Computed values

With B3LYP-D4/C-PCM with no outer waters, we obtain for the aqueous [HfCl3(OH)(H2O)2] complex (octahedrally coordinated, singlet spin state) a minimum Hf–Cl bond length of 2.444 Å, a largest hafnium–chlorine bond distance of 2.474 Å, a Hf–O distance to the hydroxido ligand of 1.915 Å, a d_min(Hf–OH2) of 2.274 Å and a length of the longest hafnium–water bond of 2.299 Å.